formula & space group & method & electronic density of states at the Fermi level N(E$_F$) [per eV per atom] \\
\hline
Sc$_6$Ir$_5$Au & Cmmm & DFT-r2SCAN & 0.39 \\
Ca$_4$In$_3$Ge & P4/mmm & DFT-r2SCAN & 0.43 \\
trigonal LaMgAu2Al2 & #164 & DFT-r2SCAN & 0.49 \\
FePd4Au5 & C2/m & DFT-r2SCAN & 0.53 \\
La$_3$PdIn$_5$ & P$\bar{6}$2m & DFT-r2SCAN & 0.40 \\
NiGaGe & R$\bar{3}$m & DFT-r2SCAN & 0.32 \\
NiAl$_5$ & P4/mmm & DFT-r2SCAN & 0.32 \\
Sr2MgAu4Ge3 & P-4m2 & DFT-r2SCAN & 0.42 \\
Sc$_2$NiAl$_8$ & P4/mmm & DFT-r2SCAN & 0.28 \\
Ca$_2$CuGa$_3$ & Pmm2 & DFT-r2SCAN & 0.40 \\
La$_4$CoMn$_3$O$_{12}$ & P$\bar{1}$ & r2SCAN+U & 0.017 \\
Mg2Pd2Au7 & Immm & DFT-r2SCAN & 0.25 \\
Y$_2$Pd$_3$ & Cmce & DFT-r2SCAN & 0.49 \\
YSc$_3$Pt$_4$ & P4/mmm & DFT-r2SCAN & 0.54 \\
Ti$_4$Pd$_3$Pt & Pmmm & DFT-r2SCAN & 1.15 \\
Zr5O2N5 & C2/m & DFT-r2SCAN & 0.085 \\
La$_2$Au$_5$Si$_3$ & Ibam & DFT-r2SCAN & 0.42 \\
Sr$_2$PdAg$_3$In$_4$ & P$\bar{4}$m2 & DFT-r2SCAN & 0.51 \\
Mg$_2$MnCr$_3$S$_8$ & R$\bar{3}$m & DFT-r2SCAN & 0.20 \\
Ti6In2H & Fm-3m & DFT-r2SCAN & 0.75 \\
CaPdPtAl5 & Imm2 & DFT-r2SCAN & 0.28 \\
Yb$_3$BiRu$_4$O$_{14}$ & R$\bar{3}$m & DFT-r2SCAN & 0.81 \\
Ba$_2$Pd$_6$GeB & R$\bar{3}$m & DFT-r2SCAN & 0.53 \\
Ta$_2$Pd & P4/nmm & DFT-r2SCAN & 0.80 \\
Rh3IrCu & P-1 & DFT-r2SCAN & 1.09 \\
ScZrPdCu & F$\bar{4}$3m & DFT-r2SCAN & 0.82 \\
La$_6$RhGe$_2$ & P$\bar{6}$2m & DFT-r2SCAN & 1.11 \\
La$_2$Au$_3$As$_3$ & P6$_3$/mcm & r2SCAN+rVV10 & 0.053 \\
Sc2HfZn2 & Cmcm & DFT-r2SCAN & 0.92 \\
Y$_2$PdAg & Fm$\bar{3}$m & DFT-r2SCAN & 0.70 \\
Co5CuAl6 & Cmmm & DFT-r2SCAN & 0.30 \\
Hf$_3$Co$_4$Si$_4$ & Immm & DFT-r2SCAN & 0.44 \\